thenardite (Na2SO4) by DFT (PBEsol) -> lattice parameter along the a axis 5.871 angstrom, b 9.789 angstrom, unit-cell parameter c 12.31 angstrom, crystallographic density Dx 2.666 g/cm3, avg. NN distance rNN 1.730 angstrom, minimum nearest-neighbour distance 1.490 angstrom [measured: a = 5.86 Å (oF56, on the paper's own axes), density = 2.7 g/cm³ (thenardite, specific gravity)]
O3-NaCoO2 (R-3m), (11-20) surface, 7.2 Å film by DFT (PBEsol) -> vacuum work function 3.29 eV
ordered Sb2Se1.5Te1.5 (#8), atomically thin sheet, 2 ML by PBE+D3(BJ) -> energy of cleavage 0.43 J m⁻²
CaCdF4 (#166), substitutional aluminum impurity at the calcium site (Al_{Ca}), 1 out of 4 by DFT (PBE) -> lattice parameter along the a axis 3.919 angstrom, unit-cell parameter c 19.32 angstrom, ⟨dNN⟩ (dopant site, 8-fold coordination) 2.222 angstrom, ΔV/V (per-atom volumes) 2.694 %